formula; symmetry; functional; result
cubic BiIrSe; P213, cubic; HSE06; "calculated minimum direct energy gap 1.61 eV; calculated band-gap energy (incl. SOC) 1.01 eV"
orthorhombic Mn5Co3; Cmmm, orthorhombic; r2SCAN+rVV10; "shear modulus of elasticity 104 GPa; modulus of elasticity 253 GPa"
CdRh2O4; Fd-3m; r²SCAN; electronic dielectric permittivity εel (r2SCAN meta-GGA) 7.50
orthorhombic Ni3IrSi2; Pmc21, orthorhombic; r²SCAN; average volume per atom 12 Å³ per atom